| Crystal | Space group | System | Method | Remark | Result |
|---|---|---|---|---|---|
| Y₂O₂Te (yttrium oxytelluride) | I4/mmm, No. 139 | V(O) | r2SCAN with HSE06 band edges | further charges may be stable | unpaired electron number in the q = +2 state 0.00; unpaired electron number in the q = +1 state 1; unpaired electron number in the q = 0 state 0.00 |
| Ga₅P₃Se₃ | Pmm2, No. 25 | Mn(Ga), site 2g at 0 0.34 0.01 | r2SCAN with HSE06 band edges | - | unpaired electron number in the q = 0 state 4; unpaired electron number in the q = -1 state 5 |